Compound & Space group & Method & CIE 1976 lightness & Redness (a*) & Colour coordinate b* & Colour coordinate C* (CIELAB) \\
\hline
Al$_{3}$Ni$_{2}$Ru & P4/mmm, No. 123 & DFT-r2SCAN & 76 & 1 & 4 & 4 \\
Ga$_{2}$InMg & Pmmn, No. 59 & DFT-r2SCAN & 95 & -1 & -1 & 1 \\
La$_{2}$Ni$_{5}$Zn$_{5}$ & Pmmm, No. 47 & DFT-r2SCAN & 80 & 1 & 4 & 4 \\
P$_{2}$ScTi & R$\bar{3}$m, No. 166 & DFT-r2SCAN & 71 & 2 & 0.00 & 2 \\